| compound | space group | case | method | remark | result |
|---|---|---|---|---|---|
| MgZn7Se8 | F-43m | interstitial Ti, an ordered alloy, with the pure elements as reservoirs | rev-vdW-DF2 with HSE06 band edges | a lower state may be missing; not checked against measurements | formation energy with the Fermi level at midgap 1.31 eV; lowest-formation-energy charge state at midgap 2 e |
| amorphous In-Ga-O with In:Ga = 1:5 | - | Ga atom (bonded to 4 O; 3.15 Å from the defect) at an O vacancy holding one H (charge +1; as H on metal; the missing O was bonded to 4 Ga; nearest metals Ga at 1.9 Å, Ga at 2.1 Å, Ga at 2.5 Å, Ga at 2.7 Å and Ga at 3.0 Å) | DFT-r2SCAN | such values missed their lab check; a learned potential made the glass; the structure isn't a minimum in HSE06; includes a lasting rearrangement of the glass | ⁷¹Ga NMR quadrupolar coupling parameter C_Q -20.8 MHz; quadrupolar asymmetry 0.81 |
| magnesia (MgO) | - | Li_Mg–V_Mg pair, charge -1, spin 1, about C2v symmetry, nucleus: O with 6 Mg at 2.09 to 2.15 Å, 2.89 Å from the atom with the most spin, mean of 2 alike | DFT-HSE06 | - | ¹⁷O hyperfine coupling (Axx + Ayy + Azz)/3 -2.23 MHz; anisotropic ¹⁷O hyperfine coupling constant b (A∥ = a + 2b) -3.39 MHz; ¹⁷O quadrupolar coupling constant CQ -0.84 MHz; η_EFG 0.55; net unpaired spin inside the atomic Voronoi polyhedron 0.037 electrons; atomic s spin population ρs (PAW sphere) 0.001 electrons |
| amorphous Ga-Zn-O with Ga:Zn = 1:2 | - | Zn atom (bonded to 4 O; 2.45 Å from the defect) at interstitial H (charge -1; as a hydroxyl; nearest metals Ga at 2.3 Å, Zn at 2.4 Å, Ga at 2.6 Å, Ga at 2.7 Å and Zn at 2.8 Å) | HSE06 on r²SCAN geometries | such values missed their lab check; a learned potential made the glass; it may ionize in a larger cell; metals trap two of the electrons, and in HSE06 such forms are almost never as stable as charge +1 | ⁶⁷Zn quadrupolar coupling constant C_Q -22.9 MHz |